Computed values

Sn5PoTe4(112) [I4mm, No. 107]
functional: r2SCAN+rVV10
γ_surf: 0.36 J m⁻²

HfN (hafnium mononitride) [P63/mmc, No. 194]
functional: phonons alone in r2SCAN, at 300 K
r2SCAN electron mean free path at 300 K: 15.6 nm